1. added V atom in a-Ta₅₀Si₂₀N₃₀, starting positions at the largest voids, after relaxation, mean over sites: PBEsol on r2SCAN geometries (remark: the same calculation in r2SCAN missed its lab check; a learned potential made the glass; an estimate, as the glass settled further at some sites; single hops understate the barrier to diffusion) E_sol(TS) of the lowest-barrier hop, ref. bulk V 1.15 eV